| Compound | Space group | System | Theory | Lowest q = 0 optical phonon frequency ν<sub>opt</sub> (minus sign if imaginary) [cm^-1] |
|---|---|---|---|---|
| Sr2NbSnO6 | P4/mmm | - | SevenNet-l3i5 (machine-learned potential) | 44.24 |
| Cd1 Ge1 O4 Sn2 | - | ultrathin sheet | MACE-MPA-0 (machine-learned potential) | -162.6 |